Simulation summary

formula & system & method & remark & binding energy (positive if bound) relative to interstitial H 5.8 Å into the amorphous InGaZn4O7, Fermi level at the VBM of amorphous InGaZn4O7 [eV] & binding energy (positive if bound) relative to interstitial H 5.8 Å into the amorphous InGaZn4O7, Fermi level at mid-gap of amorphous InGaZn4O7 [eV] & energy to release H to an interstitial site 5.8 Å into amorphous InGaZn4O7, Fermi level at the CBM of amorphous InGaZn4O7 [eV] \\
\hline
Mg on Zn's site with added H near the interface of amorphous HfO2 on amorphous InGaZn4O7 & 2.3 Å into the amorphous InGaZn4O7 from interface 1 & r2SCAN & one site in one model; not checked against measurements & 0.64 & 0.64 & 0.64 \\